{"compound": "W(110) (clean surface)", "system": "Cl atom (bonded to Zr, and to 3 W of the surface) of intact adsorbed ZrCl4, adsorbed at an areal density of 0.88/nm²", "method": "r2SCAN on r2SCAN+rVV10 geometries", "remark": "partly dissociated, with a bond stretched by over 18%", "Bader charge of Cl (ground state) [e]": -0.68, "Bader charge of Cl (with the core hole, counting its charge) [e]": -0.14, "adsorbate's gain of Bader electrons with the core hole (which overstates the charge transfer)": 0.57}
{"compound": "Si0.5Ge0.5(100)-(2×1), with one Cl on each dimer atom", "system": "surface Cl atom (bonded to Ga of the adsorbate; 0.7 Å below the adsorbate-free surface's top heavy atom) beside reacted GaMe3 (split into C2H6ClGa (with Cl from the slab, on Cl) and CH3 (on Ge)), coverage 0.82 per nm²", "method": "r2SCAN on r2SCAN+rVV10 geometries", "remark": "one random arrangement of the alloy; other products may be lower", "Bader charge of Cl (ground state) [e]": -0.67, "Bader charge of Cl (with the core hole, counting its charge) [e]": 0.00}
{"compound": "HfB2", "space_group": "P6/mmm, #191", "system": "Cl bound to the B vacancy, Cl adjacent to 1 B", "method": "r2SCAN", "Bader charge of Cl [e]": -1.15, "Bader volume of Cl [Å³]": 13.6}
{"compound": "low-cristobalite SiO2 (101) facet terminated by single silanols at 4.9/nm²", "system": "Cl atom (bonded to Mo; accepting an H bond from O; one of 4 alike) of intact adsorbed MoCl5, adsorbed at an areal density of 0.61/nm²", "method": "r2SCAN on r2SCAN+rVV10 geometries", "Bader charge of Cl (ground state) [e]": -0.45, "Bader charge of Cl (with the core hole, counting its charge) [e]": 0.09, "adsorbate's gain of Bader electrons with the core hole (which overstates the charge transfer)": 0.10, "range of the initial-state Cl 2p3/2 shifts over the like atoms (highest less lowest) [eV]": 0.44}
{"compound": "clean, distorted cubic TaN(100) surface", "system": "Cl atom (bonded to Ta of the surface; one of 3 alike) of reacted PCl3 (split into P (on N and Ta) and 3 × Cl (on Ta)), adsorbed at an areal density of 0.65/nm²", "method": "r2SCAN on r2SCAN+rVV10 geometries", "remark": "the thin slab distorts; the surface is metastable, as it has a lower form; other products may be lower", "Bader charge of Cl (ground state) [e]": -0.61, "Bader charge of Cl (with the core hole, counting its charge) [e]": 0.01, "adsorbate's gain of Bader electrons with the core hole (which overstates the charge transfer)": 0.48, "range of the initial-state Cl 2p3/2 shifts over the like atoms (highest less lowest) [eV]": 0.05}
{"compound": "clean monoclinic HfO2(001) slab", "system": "Cl atom (bonded to O of the surface) of reacted Cl2 (split into Cl (on Hf) and Cl (on O)), adsorbed at an areal density of 0.95/nm²", "method": "r2SCAN on r2SCAN+rVV10 geometries", "remark": "the surface is metastable, as it has a lower form; other products may be lower; less sure, as electrons probably drifted into a level that the hole pulls down", "Bader charge of Cl (with the core hole, counting its charge) [e]": 0.54, "adsorbate's gain of Bader electrons with the core hole (which overstates the charge transfer)": 0.61}
{"compound": "pristine C54 TiSi2(001)", "system": "Cl atom (bonded to W) of intact adsorbed WCl5, adsorbed at an areal density of 0.64/nm²", "method": "r2SCAN on r2SCAN+rVV10 geometries", "remark": "the thin slab distorts; the surface is metastable, as it has a lower form; at best metastable, as a reacted form is lower", "Bader charge of Cl (ground state) [e]": -0.59}
{"compound": "clean bixbyite In2O3(111) surface", "system": "Cl atom (in Cl4Ta; bonded to Ta, and to In of the surface; Cl-Ta 2.85 Å, Cl-surface In 2.52 Å) of reacted TaCl5 (split into Cl4Ta (on In and O) and Cl (on In)), adsorbed at an areal density of 0.56/nm²", "method": "r2SCAN on r2SCAN+rVV10 geometries", "remark": "other products may be lower", "Bader charge of Cl (ground state) [e]": -0.67, "Bader charge of Cl (with the core hole, counting its charge) [e]": 0.03, "adsorbate's gain of Bader electrons with the core hole (which overstates the charge transfer)": 0.27}
{"compound": "Rh(111) (clean surface)", "system": "Cl atom (bonded to Si, and to Rh of the surface; one of 3 alike) of intact adsorbed SiHCl3, adsorbed at an areal density of 1.01/nm²", "method": "r2SCAN on r2SCAN+rVV10 geometries", "remark": "at best metastable, as a reacted form is lower", "Bader charge of Cl (ground state) [e]": -0.73, "Bader charge of Cl (with the core hole, counting its charge) [e]": -0.10, "adsorbate's gain of Bader electrons with the core hole (which overstates the charge transfer)": 0.44}
{"compound": "Ta(110) (clean surface)", "system": "Cl atom (bonded to 3 Ta of the surface) of the adsorbed product of the step TaCl5 → TaCl4* + Cl*, adsorbed at an areal density of 0.81/nm²", "method": "r2SCAN on r2SCAN+rVV10 geometries", "remark": "the product may have lower forms", "Bader charge of Cl (ground state) [e]": -0.72, "Bader charge of Cl (with the core hole, counting its charge) [e]": -0.17, "adsorbate's gain of Bader electrons with the core hole (which overstates the charge transfer)": 0.50}
{"compound": "bare Pt(111)", "system": "Cl atom (bonded to 3 Pt of the surface) of reacted HCl (split into Cl (on Pt) and H (on Pt)), coverage 0.94 per nm²", "method": "r2SCAN on r2SCAN+rVV10 geometries", "remark": "other products may be lower", "Bader charge of Cl (ground state) [e]": -0.30, "Bader charge of Cl (with the core hole, counting its charge) [e]": 0.03, "adsorbate's gain of Bader electrons with the core hole (which overstates the charge transfer)": 0.66}